{"formula": "(101) surface of α-cristobalite SiO2 with a single-silanol density of 4.9 nm⁻²", "case": "etch step (*O)SiF(CH3)2 + HF(g) → *OH + SiF2(CH3)2(g) (HF breaking the last Si-O back bond), 1.63 nm² surface cell", "xc": "HSE06-D3(BJ)//r2SCAN+rVV10", "remark": "not checked against measurements", "adsorption energy before reaction (negative if bound) [eV]": -0.63, "reaction energy (from the separated reactants to the separated products) [eV]": 0.06, "reaction energy (from the separated reactants to the adsorbed products, before desorption) [eV]": -0.45, "desorption energy of the gaseous product [eV]": 0.51}
{"formula": "the third intermediate in the aqueous cleavage of the Ti-N bond of Ti(NH2)3-NHTi(NH2)3 (a cluster model of a nitrogen-rich nitride of Ti) by H2O2 (keeping its O-O bond)", "case": "3 further explicit waters, etchant at 1 mol/L, a path on which the metal first binds the new group; at this point: with the bond whole and a new group other than water on the metal", "xc": "ωB97M-V/SMD//B3LYP-D4", "Ti-N Wiberg bond order (bond to the leaving group)": 0.41, "intrinsic atomic orbital charge on the central Ti [e]": 1.27, "intrinsic atomic orbital charge on the leaving N [e]": -0.92}
{"formula": "Co on the Sc site at the Σ11 (113)[1-10] symmetric tilt GB in L1_2 Al3Sc", "case": "0.9 solutes per nm² of boundary", "xc": "r²SCAN", "shortest Co-Al distance [Å]": 2.42, "Bader charge of the Co solute [e]": -2.00, "expansion normal to the boundary, relative to the clean one [Å]": -0.07}
{"formula": "aqueous equilibrium [Ge(C2O4)(OH)3(H2O)]⁻ + C2H2O4 ⇌ [Ge(C2O4)2(OH)(H2O)]⁻ + 2 H2O", "case": "ligand, in any protonation state: oxalate", "xc": "PBE0-D3(BJ)/SMD//B3LYP-D4 with no outer waters", "remark": "not checked against measurements, and ωB97M-V/SMD's mean absolute error on binding constants is 9.3 log units", "log10 of the equilibrium constant at 25 °C": 9.2}
{"formula": "Cu1 Pd1", "sg": "Pm-3m", "case": "(110)[1-11] shear loading, all other σij = 0", "xc": "r²SCAN", "lowest phonon frequency (over a small supercell's wavevectors without the translations, negative if imaginary, at 3.5% shear strain) [THz]": 0.68}
{"formula": "ordered AlSb0.125As0.875", "sg": "F-43m", "case": "H-for-Sb substitution, ordered alloy", "xc": "HSE06", "remark": "a charge may not be stable", "transition level above valence band (0/-2) [eV]": 1.64, "transition level below conduction band (0/-2) [eV]": 0.03}
{"formula": "cyclo[CH(CH2CH3)CH2CH2CH2CH2]* → cyclo[C(CH2CH3)CH2CH2CH2CH2]* + H* on Al/Ru-terminated RuAl(110)", "xc": "rev-vdW-DF2", "remark": "not checked against measurements", "reaction energy (each species adsorbed separately) [eV]": 0.22}
{"formula": "Ge1 Ni1", "sg": "Pnma", "case": "MnP structure with b < a < c, sheared on the (101) plane in the [010] direction, remaining stresses relaxed to zero", "xc": "r²SCAN", "remark": "the structure may change to another form before the highest stress", "strain energy (at 11.4% shear strain) [meV/atom]": 42.8, "strain energy (at 12.2% shear strain) [meV/atom]": 47.4, "strain energy (at 14% shear strain) [meV/atom]": 57.1, "strain energy (at 17.5% shear strain) [meV/atom]": 78.7, "strain energy (at 19.9% shear strain) [meV/atom]": 95.1, "strain energy (at 20.6% shear strain) [meV/atom]": 99.7}
{"formula": "C_O-H complex near the a-Al2O3/a-In3GaZn2O8 interface", "case": "2.3 Å into the a-In3GaZn2O8 from interface 1", "xc": "r²SCAN", "remark": "one site in one model; one charge is only metastable; the glass itself may hold the carrier; includes a wider rearrangement of the stack; its depth differs with its charge; the same calculation in HSE06 missed its lab check", "transition level above valence band of amorphous In3GaZn2O8 (+1/0) [eV]": 1.67}
{"formula": "zinc blende GaAs", "sg": "F-43m", "case": "N-for-As substitution adjacent to a H interstitial defect, charge 0, spin 1/2, about C3v symmetry, nucleus: H with 1 N at 1.04 Å, part of the defect, 2.19 Å from the atom with the most spin", "xc": "r2SCAN on HSE06 geometries", "isotropic ¹H hyperfine coupling a [MHz]": -28.6, "axial ¹H hyperfine coupling b (A∥ = a + 2b) [MHz]": 23.2, "net spin on the atom (in its Voronoi cell) [electrons]": 0.187}
{"formula": "Si2 W1", "sg": "I4/mmm", "case": "vacancy-assisted Rh migration, on the Si sublattice, in a pair with one Si vacancy", "xc": "PBEsol on r2SCAN geometries", "remark": "not checked against measurements; may not be converged with the cell's size", "solute-vacancy binding energy (positive if they attract) [eV]": 0.26}
{"formula": "Li/Nb co-doped rocksalt GaN with 4.17% Li and 4.17% Nb on the cation sites", "case": "σ = 0, single SQS configuration, Ga44Li2Nb2N48", "xc": "r2SCAN+rVV10", "remark": "not checked against measurements", "lattice constant a [Å]": 4.227}
{"formula": "gas-phase reaction Re(CF3)(CO)5 → Re(CF3)(CO)4 + CO", "xc": "a collision-limit estimate on CCSD(T)//PBE0-D3(BJ)", "remark": "not checked against measurements", "log10 of an upper bound on the high-pressure rate constant in s⁻¹ (200 °C)": -0.4, "log10 of an upper bound on the high-pressure rate constant in s⁻¹ (300 °C)": 2.9, "log10 of an upper bound on the high-pressure rate constant in s⁻¹ (400 °C)": 5.1}
{"formula": "Ta", "sg": "Im-3m", "case": "vacancy-assisted Y migration, on the Ta sublattice, in a pair with one Ta vacancy", "xc": "RPBE on r2SCAN geometries", "remark": "not checked against measurements", "migration barrier (in all three dimensions) [eV]": 0.94, "top of the highest hop in which the guest moves (above the lowest guest-vacancy pair) [eV]": 0.19}
{"formula": "bare InAs(110)", "case": "band of the antisymmetric C-H stretch of CH3 bonded to N (2 modes per cell) at the reacting site after the step SiMe3(NMe2) → SiMe3* + NMe2*, 1.6 nm² cell", "xc": "rev-vdW-DF2", "remark": "not checked against measurements; the product may have lower forms", "infrared intensity (per cell, field normal to the surface) [km/mol]": 4.6}
{"formula": "amorphous InGaZnO4 of low density (4.75 g/cm³)", "case": "O atom (neighbours Ga at 1.86 Å (which has 4 O), Ga at 1.87 Å (4 O), In at 2.17 Å (5 O); 2.55 Å from the defect) at an O vacancy (charge +2; the missing O was bonded to 3 In and 1 Ga; nearest metals In at 2.0 Å, In at 2.2 Å, Ga at 2.4 Å, In at 2.8 Å and Zn at 3.6 Å)", "xc": "r2SCAN with half a core hole", "remark": "such values missed their lab check; a learned potential made the glass; includes a lasting rearrangement of the glass", "shift of the onset of the O K-edge absorption (relative to the same atom without the defect) [eV]": -0.65, "shift of the centroid of the O K-edge absorption (relative to the same atom without the defect) [eV]": -0.76}
{"formula": "Hf(NMe2)4 adsorbed on bare rutile GeO2(110)", "case": "coverage 0.93 per nm², intact", "xc": "HSE06-D3//r2SCAN+rVV10", "remark": "not checked against measurements; depends on the slab's thickness; at best metastable, as a reacted form is lower in r2SCAN+rVV10", "adsorption energy (negative if bound) [eV]": -2.20}
{"formula": "near-interface Si dangling bond (N3 backbonds) + CH3, Si3N4 on polar GaN", "case": "amorphous Si3N4 on GaN(000-1) (N face), interface no. 2, 1.0 Å from the interface into the Si3N4", "xc": "HSE06", "remark": "one site in one model; the site was built around H, so may be tight; a lower structure may be missing; not checked against measurements", "binding energy (positive if bound) relative to a free CH3 radical (charge 0 before and after) [eV]": 2.58, "binding energy (positive if bound) relative to a free CH3 radical (Fermi level at the VBM of GaN) [eV]": -0.48, "binding energy (positive if bound) relative to a free CH3 radical (Fermi level at mid-gap of GaN) [eV]": 1.12, "binding energy (positive if bound) relative to a free CH3 radical (Fermi level at the CBM of GaN) [eV]": 2.58}
{"formula": "conversion of adsorbed IrF6 and adsorbed silicon into adsorbed IrF5 and adsorbed SiF on Ir(100)", "xc": "RPBE//rev-vdW-DF2", "remark": "this method puts whole depositions too far uphill", "reaction energy (each species adsorbed separately) [eV]": -3.10}
{"formula": "gas-to-solid reaction forming one Mo(s) from MoCl5(g) and 5/2 CH3OH(g), with 5/2 HCHO(g) and 5 HCl(g) as by-products", "xc": "ωB97M-V with measured sublimation enthalpies", "remark": "this method missed its lab check", "reaction enthalpy at 298 K [eV]": 1.39}
{"formula": "surface reaction Al(CH3)I2* → AlI2* + CH3* over Al-terminated D0_23-ZrAl3(110)", "xc": "RPBE//rev-vdW-DF2", "activation barrier from the adsorbed reactant [eV]": 0.07, "energy of the transition state relative to the gas-phase reactant [eV]": -0.95}
{"formula": "Ru", "sg": "P63/mmc", "case": "cleavage through a sheet of interstitial H in the (0001) plane, 5.26 H per nm² or 1 per 3 primitive cells of the plane, neutral cell, cut between atomic planes 2.13 Å apart", "xc": "RPBE on rescaled r2SCAN geometries", "remark": "not checked against measurements", "change in the rigid work of separation per H atom (from the pure crystal's) [eV]": -0.99, "peak traction (in rigid separation, estimated at r2SCAN's peak opening) [GPa]": 31.4, "relative change in the peak traction (from the pure crystal's, estimated at r2SCAN's peak opening) [%]": -10.2}
{"formula": "loss of one H atom from adsorbed AlH2(CH3) to the surface, forming AlH(CH3)* and H*, on Al-terminated Ni2Al3(10-11)", "xc": "optB88-vdW//rev-vdW-DF2", "remark": "this method puts whole depositions too far uphill", "reaction energy (each species adsorbed separately) [eV]": -0.06}
{"formula": "surface-bound CH2CCHC(CH2)O on aluminum-terminated NiAl(100)", "xc": "rev-vdW-DF2", "shortest bond from adsorbate C to surface Al [Å]": 2.00, "shortest bond from adsorbate O to surface Al [Å]": 1.84, "longest C-C bond length within the adsorbate [Å]": 1.47, "C-O bond length within the adsorbate [Å]": 1.32}
{"formula": "polar Pca21 ZrO2 containing 12.5 Al atoms per 100 cation sites and 3.12 compensating vacancies per 100 O sites (dopants successively filling adjacent cation sheets normal to [001])", "case": "no external stress, supercell composition Zr28Al4O62", "xc": "HSE06", "remark": "not checked against measurements; the polar phase is strongly distorted", "theoretical band gap (counting any defect levels) [eV]": 5.32}
{"formula": "amorphous indium gallium oxide with an atomic In:Ga ratio of 2:1", "case": "O atom (bonded to 2 In and 1 Ga; 3.00 Å from the defect) at interstitial H (charge -1; as H on metal; nearest metals In at 1.8 Å, In at 2.0 Å, Ga at 2.7 Å, In at 3.5 Å and In at 3.6 Å)", "xc": "LAK on r2SCAN geometries", "remark": "such values missed their lab check; a learned potential made the glass; usually not the lowest form at this charge; includes a lasting rearrangement of the glass", "quadrupole coupling C_Q of ¹⁷O [MHz]": 4.43}
{"formula": "CCHCH2CHCCHCH2CO* dissociation to CCHCH2CHCCHCHCO* + H* at the (111) surface of platinum", "xc": "rev-vdW-DF2", "remark": "this method missed its lab check", "activation barrier from the adsorbed reactant [eV]": 0.84}
{"formula": "amorphous gallium zinc oxide with an atomic Ga:Zn ratio of 5:1", "case": "O atom (bonded to 3 Ga at 1.85 to 2.02 Å), sample 8, generated by quenching, no defect introduced", "xc": "LAK on r2SCAN geometries", "remark": "such values missed their lab check; a learned potential made the glass", "quadrupole coupling C_Q of ¹⁷O [MHz]": 4.33}
{"formula": "amorphous indium zinc oxide with an atomic In:Zn ratio of 1:5", "case": "Zn atom (bonded to 4 O; 2.66 Å from the defect) at an O vacancy holding one H (charge -1; as H on metal; the missing O was bonded to 2 In and 2 Zn; nearest metals Zn at 1.8 Å, In at 2.3 Å, In at 2.4 Å, Zn at 2.7 Å and Zn at 3.6 Å)", "xc": "r²SCAN", "remark": "not checked against measurements; a learned potential made the glass; it may ionize in a larger cell; metals trap two of the electrons, and in HSE06 such forms are almost never as stable as charge +1; without the cell's charged background, about 0.2 eV higher per unit of positive charge; with the core hole its sign may differ", "initial-state Zn 1s binding-energy shift (relative to its element's mean in the defect-free film) [eV]": -0.07, "initial-state Zn 1s binding-energy shift (relative to the same atom without the defect) [eV]": -0.06}
{"formula": "V_O + H near the interface of a-HfO2 on a-SiO2", "case": "2.0 Å into the a-HfO2 from interface 1", "xc": "r²SCAN", "remark": "one site in one model; the defect moves or rebonds away from this site; a lower structure may be missing; not checked against measurements", "binding energy (positive if bound) relative to a free H atom (Fermi level at mid-gap of amorphous HfO2) [eV]": 2.54}
{"formula": "ferroelectric orthorhombic HfO2", "case": "W-for-Hf substitution, charge 0, spin 1, about C1 symmetry, nucleus: Hf with 7 O at 2.03 to 2.27 Å, 3.39 Å from the atom with the most spin", "xc": "HSE06", "remark": "the electron may be partly the host's own", "net spin on the atom (in its Voronoi cell) [electrons]": 0.005, "net d spin on the atom (in its PAW sphere) [electrons]": 0.004}
{"formula": "the gas-phase oxidative addition MoHCp(CO)2 + N2H4 → MoH(NH2)2Cp(CO)2", "xc": "r2SCAN-D4 on a saddle from the learned potential OrbMol-v2", "remark": "not checked against measurements; DFT didn't confirm this saddle", "transition-state electronic energy relative to the separated reactants (singlet path) [kJ/mol]": 66.4}